Computed values

FePd14Th5(1 0 0) surface (space group C2/m)
functional: r2SCAN
surface energy: 1.35 J/m²

AlTi2V5 (space group P4/mmm)
functional: PBEsol
bulk modulus: 133 GPa

AsCuF7Sr (space group Pc)
functional: r2SCAN+rVV10
density: 4.46 g/cm³
energy above competing phases: 18 meV/atom
cohesive energy: 4.29 eV/atom

Mg3O5Ru (space group C2/m)
functional: r2SCAN
magnetic moment: 0.00 μB per atom

BeMg2O3 (space group Cmc21)
functional: r2SCAN
density: 3.00 g/cm³
cohesive energy: 5.49 eV/atom

CrMoTi2 (space group Cmmm)
functional: r2SCAN
density: 6.41 g/cm³
energy above competing phases: 117 meV/atom
cohesive energy: 4.57 eV/atom
states at Fermi level: 1.23 per eV per atom

zavaritskite (BiFO)
functional: r2SCAN
shear modulus: 43 GPa
Young's modulus: 117 GPa

B2GeSe5 (space group C2)
functional: r2SCAN+rVV10
formation energy: -0.15 eV per atom